First-principles data

Formula; Space group; Functional; N(E) within ~0.2 eV of EF [states/eV per atom]
As1 Ge1 Ni5; #123; LDA; 0.608